PET-OMat-S (machine-learned potential) gives W3Te4 [#176] (-1.5% uniaxial strain parallel to [1-100]) a V/N of 25 Å³/atom.